formula & case & theory & remark & quadrupole coupling C_Q of ¹⁷O [MHz] & field-gradient asymmetry η \\
\hline
amorphous InGaZnO4 & O atom (bonded to 2 In, 1 Ga and 1 Zn; to 1 In, 1 Ga and 1 Zn without the defect; 2.72 Å from the defect) at interstitial H (charge -1; as H on metal; nearest metals Zn at 1.8 Å, In at 1.8 Å, In at 2.6 Å, In at 3.2 Å and Ga at 3.3 Å) & r²SCAN & such values missed their lab check; a learned potential made the glass; usually not the lowest form at this charge; includes a lasting rearrangement of the glass; the sign means little, as η is near 1 & -2.42 & 0.96 \\